According to PBEsol, ordered Sn0.5Si0.5O2 (space group No. 109) (+2.4% isotropic strain within the (001) plane) has a volume of 10.4 Å^3/atom.